Computed values

Formula  Symmetry  Case  Theory  Result  observed
barium hafnium titanium oxide (Ba7Hf6TiO21)  R-3  -  DFT-r2SCAN  optical dielectric constant 4.53; lowest zone-center optical phonon frequency 76 cm⁻¹; maximum zone-center phonon frequency with LO-TO splitting 782 cm⁻¹; average frequency of the IR-active modes 127 cm⁻¹  -
BaCaCu2Si2  P-3m1  -  DFT-r2SCAN  magnetic moment 0.00 μB per atom  -
S3O8  P1  -  DFT-r2SCAN  crystallographic density Dx 2.14 g cm⁻³; formation energy ΔEcp relative to the most competing phases 32 meV per atom; cohesive energy Ec 3.94 eV per atom  -
calcium niobium oxide (Ca2Nb2O7)  Cc  -  DFT-r2SCAN  ε(0) 99.5  Ca2Nb2O7 (monoclinic, P21): static permittivity = 45 (constant strain, 11 component)
NaCl-type PrBi  -  -  PBEsol, Reuss's bound at 300 K  PBEsol Reuss bulk modulus KR at room temperature 53.4 GPa  -
K2NbO3(OH)  Fdd2  -  DFT-r2SCAN  cell volume per atom 13.2 Å^3/atom  -
PtIn  P6/mmm  -  r²SCAN+rVV10  pressure coefficient of the highest zone-center phonon frequency 3.92 cm⁻¹ per GPa; mode Grüneisen parameter γi for the highest zone-centre optical mode 2.81; pressure slope dν/dP of the highest-wavenumber Raman band 1.25 cm⁻¹ per GPa; smallest zone-centre mode Grüneisen parameter γi (ω > 50 cm⁻¹) -1.36; bulk modulus B under hydrostatic conditions 144 GPa; maximum zone-center phonon frequency without the nonanalytic correction 201 cm⁻¹  -
AgWO3(OH)·H2O  P2_1  gap: HSE06, wavelength: 589, thickness: 500  r²SCAN+rVV10 with independent particles and HSE06's gap, at 589 nm  sub-direct-gap refractive index n(589 nm) 2.14; birefringence at 589 nm (if below the direct band gap) 0.129  -